Calculated properties

Formula, Symmetry, System, Method, Remark, Result
ZrS2, R-3m, on the lattice of ZrSe2, rVV10, -, calculated lowest direct bandgap 1.612 eV
KCaSb, "P6_3/mmc, hexagonal", -, PET-OMAD-S (machine-learned potential), -, C44 23.91 GPa; Poisson's ratio (Hill) 0.212; polycrystalline longitudinal sound velocity 3.958 km/s; polycrystalline transverse sound velocity 2.392 km/s; θD from elastic constants 251.4 K
V3W2, "R-3m, rhombohedral", -, r2SCAN+SOC, -, D(E) averaged from about 0.2 eV below to about 0.2 eV above EF 1.041 states/eV per atom
Na2TlPSe4, I-42m, at 4 GPa, PBEsol, -, volume 24 Å^3/atom
Co3Si, Pm-3m, -, PBEsol, -, D(E) averaged from about 0.2 eV below to about 0.2 eV above EF 1.376 states/eV per atom; mean carrier speed at the Fermi energy 1.929 10⁵ m/s; spin polarisation of the electronic states near the Fermi level -33.88 %; largest single-site spin moment (m_max) 0.371 μB
Rb2CrF5, "P4/mmm, tetragonal", -, HSE06, -, cell parameter a 6.323 Å; unit-cell parameter c 3.885 Å; ρ_calc 3.399 g/cc; average nearest-neighbor distance ⟨dNN⟩ 2.171 Å; shortest center-to-vertex distance in the F coordination polyhedron 1.893 Å; maximum first-shell F–neighbour separation r_max 1.943 Å
Ca2HgSi, "Fm-3m, cubic", -, HISS+SOC, -, G_Hill 33.46 GPa; E_Hill 80.13 GPa; C11 91.18 GPa; C12 20.66 GPa; C44 32.30 GPa; Poisson's ratio (Hill) 0.198
InGa2, Fd-3m, -, MS-B86bl, -, formation energy 0.1 eV atom⁻¹
Ti8NbVCo2, "I4/mmm, tetragonal", -, PET-OMat-S (machine-learned potential), doubtful: it relaxed to a cell whose proportions differ from the given one's by over 8%, formation energy -0.1 eV atom⁻¹
HfZr3P2, "I4mm, tetragonal", -, HSE06, -, calculated band gap 0.0 eV
Cu2O (cuprous oxide), "Cmcm, orthorhombic", -, HSEsol, doubtful: it includes the strain energy of another functional's geometry, relative energy vs. the Pn-3m polymorph 98.04 meV/atom
TeSe3O8, "Ama2, orthorhombic", [010] axis strained uniaxially by -2%, SCAN+rVV10, -, "strain-induced change in total energy 0.854 meV/atom; σ (uniaxial, tension positive) -0.718 GPa"
Li5HBr3F, "Cm, monoclinic", -, r²SCAN, -, volume 19 Å^3/atom
Na2TaBiO6, R3, -1.6% biaxial strain in the (10-10) plane, HSE06, -, calculated lowest direct bandgap 3.157 eV
MgCdZnO3, "P6_3mc, hexagonal", -, PBEsol, -, effective mass of electrons 0.15 m0
Mg2Al2S2Se3, P-3m1, -, rVV10, without LO-TO splitting, highest-frequency Γ mode without LO–TO splitting 544 cm^-1
Cs2KNaOI2, Immm, -2.4% biaxial strain in the (001) plane, HSE06, -, calculated lowest direct bandgap 2.861 eV
In3AlSe6, R3, -1.5% biaxial strain in the (0001) plane, r2SCAN+SOC, -, volume 24 Å^3/atom
La2PtPdP2, "P-6m2, hexagonal", -, PBEsol, without LO-TO splitting, highest-frequency Γ mode without LO–TO splitting 291 cm^-1
Pb2SiGeC2, "P3m1, trigonal", -, PET-MAD-S 1.6 (machine-learned potential), doubtful: the cell and its end members may not have kept one structure, mixing energy relative to Pb2SiGe3 and Pb2SiC3 in the P3m1 structure -52.12 meV/atom
Ti5AlC2, "P-6m2, hexagonal", -, HSE06, -, D(E) averaged from about 0.2 eV below to about 0.2 eV above EF 0.263 states/eV per atom
In3Al2As3Bi2, "R3m, rhombohedral", -, PBEsol, -, volume 30 Å^3/atom
Nb2MoCo, "P4/mmm, tetragonal", [001] axis strained uniaxially by +3.6%, SevenNet-l3i5 (machine-learned potential), -, volume 16 Å^3/atom
InAl2PAs2, "I-4m2, tetragonal", [110] axis strained uniaxially by -3%, PBEsol, -, volume 23 Å^3/atom